Computed values

Co2Al5 [P63/mmc], Fe substituting for Co (6-fold site), 1 in 8 by r²SCAN+rVV10 → DOS within ~0.4 eV of EF 0.356 states/eV per atom
Ir4CuAl2Ga [Fmm2] by DFT-HSE06 → DOS within ~0.4 eV of EF 0.227 states/eV per atom, energy relative to the composition-weighted average of Ir4CuGa3 and Ir4CuAl3 in their I4/mmm forms 6.714 meV per atom
HfTi5AlC3 [R3m], neutral Ti-on-Al antisite, 40-atom cell by DFT-PBEsol → DOS within ~0.4 eV of EF 0.613 states/eV per atom
Ga5AlP2As4 [Pmm2], Al(Ga)^× center (site 4 of 5), 24-atom cell, from the pure elements by DFT-HSE06 (remark: doubtful: it includes the strain energy of another functional's geometry) → formation enthalpy -0.38 eV
InCoF6 [R-3], Pb substituting for In, 1 in 4 by r²SCAN+SOC → total spin moment per cell 14.99 Bohr magnetons, highest spin moment of any atom 3.159 Bohr magnetons, largest absolute orbital contribution to an atom's magnetic moment 0.188 Bohr magnetons
TiPtS3Se [Cm], Ti(Pt)^× center, 36-atom cell, from the pure elements by vdW-DF2 (remark: doubtful: it includes the strain energy of another functional's geometry) → formation enthalpy -3.11 eV
Pb4MgSe5 [I4] by PET-MAD-S 1.6 (machine-learned potential) → average volume per atom 28.0 A^3/atom
La3AuS6 [P-1], Y(La) center (7-fold site), 1 in 9 by DFT-HSE06 → substitutional energy 0.32 eV
Ti2CoAl [R3m] by DFT-r2SCAN (remark: doubtful) → E_f -0.06 eV atom⁻¹
Rh3CoGa4 [P4/mmm], neutral Co vacancy, 32-atom cell by DFT-PBEsol → DOS within ~0.4 eV of EF 0.393 states/eV per atom, electron spin polarization in an energy window around EF -0.37 %, total spin moment per cell 0.825 Bohr magnetons, highest spin moment of any atom 0.424 Bohr magnetons
β-BiFeO3 [Pnma], (100) surface, 11.1 Å film by DFT-r2SCAN (remark: not the ground state) → E_surf 0.72 J m⁻²
HfCo6Ge4Si2 [P312], Ga substituting for Ge (site 1 of 3), 1 in 12 by PET-OMAD-S (machine-learned potential) → substitutional energy -0.02 eV
TlTaSe3 [Pnma] by TM → computed band gap 0.41 eV
Ta2VRu5 [Pbam], (1 0 0) slab, 10.7 Å film by DFT-r2SCAN → work function Φ 4.06 eV
Ga8P7As [P3m1], neutral P vacancy (site 6 of 7), 48-atom cell by DFT-HSE06 → computed gap between the highest occupied and lowest unoccupied levels 0.000 eV, total spin moment per cell 1 Bohr magnetons, highest spin moment of any atom 0.124 Bohr magnetons
thallium pentaphosphide [Pmc21], Si(P) center (site 4 of 8), 1 in 20 by PET-OMat-S (machine-learned potential) → substitutional energy 0.91 eV